DFT results

HfMo2Ga2, (100) film, about 10 Å thick (on the ordered crystal's own axes), with In for the outermost Ga | BEEF-vdW | density of electronic states g(E) within roughly 0.2 eV on either side of the Fermi level: 0.789 states/eV per atom
Ga2GeSe (110) (space group I-42d, #122), film thickness 10.1 Å | PBEsol | calculated electronic band gap: 0.64 eV
PdV2Te6 (space group C2/m, #12) | r2SCAN+rVV10 | density of electronic states g(E) within roughly 0.2 eV on either side of the Fermi level: 0.615 states/eV per atom | spin polarization P close to the Fermi level: 55.57 % | maximum local spin moment: 1.832 μB
V3Ru (001) (space group Cmcm, #63), film thickness 4.2 Å | HSE03 (remark: doubtful: it includes the strain energy of another functional's geometry) | γ_surf: 3.06 J m⁻²
V4GaGeC2 (space group P-6m2, #187) | PET-MAD-S 1.6 (machine-learned potential) | G_VRH: 111.3 GPa | VRH Young's modulus: 268.6 GPa | C11: 287.2 GPa | C12: 74.30 GPa | C13: 101.8 GPa | C33: 243.8 GPa
SrCa5Ga4P8 (space group C2, #5) | MACE-MPA-0+D3(BJ) (machine-learned potential) | volume per atom: 22.1 Å³ per atom
La6SnO12 (space group R-3, #148) | HSE06 | density of electronic states g(E) within roughly 0.4 eV on either side of the Fermi level: 0.779 states/eV per atom
Mg3Ag12Al (space group P4/mmm, #123), neutral Al_Mg (site 2 of 2), 32-atom cell, chemical potentials of the pure elements | r2SCAN | formation enthalpy: 0.41 eV